Calculated properties

Formula & Case & Functional & Remark & Result \\
\hline
InGaZnO4 (R3m) with As on 11.1% of the Zn sites (1.4×10²¹ cm⁻³) & crystal with Ga and Zn in separate layers, periodic array of neutral dopants, at the undoped r2SCAN lattice, site symmetry 1, no spin-orbit coupling & r2SCAN meta-GGA & not checked against measurements; another form is close in energy, and other methods may prefer it & change in VBM energy due to doping, with the host atom cores as reference 0.004 eV; band-unfolding weight of the VBM state 54 %; proportion of the VBM wavefunction residing on As 0.3 %; doping-induced conduction band edge shift (aligned at the host cores) 0.271 eV; unfolded weight at the conduction band edge Ec 73 %; atom-projected weight of As at the conduction band edge EC 6.8 % \\
Be-doped AlSb (F-43m, 5.4×10²⁰ cm⁻³, 3.12% of Al sites substituted) & periodic array of neutral dopants, at the undoped r2SCAN+rVV10 lattice, no spin-orbit coupling & r2SCAN meta-GGA & not checked against measurements & change in VBM energy due to doping, with the host atom cores as reference 0.071 eV; band-unfolding weight of the VBM state 99 %; proportion of the VBM wavefunction residing on Be 0.6 %; doping-induced conduction band edge shift (aligned at the host cores) 0.053 eV; unfolded weight at the conduction band edge Ec 100 %; atom-projected weight of Be at the conduction band edge EC 0.6 % \\